Task: estimate the DD-PBE0 on HSE06 geometries result for selenium on the carbon site (SeC) in 4H-silicon carbide (4H polytype, charge +1, spin 1/2, on the hexagonal site of C, about Cs symmetry).
Answer: integrated spin density summed over all C sites 0.28 electrons, integrated spin density summed over all Se sites 0.02 electrons and integrated spin density summed over all Si sites 0.70 electrons

Q: What does r2SCAN on HSE06 geometries give for a substitutional cadmium atom (CdC) in C (carbon) in Fd-3m (charge +1, spin 3/2, about Td symmetry)?
A: The integrated spin density summed over all C sites is 2.71 electrons and the integrated spin density summed over all Cd sites is 0.29 electrons.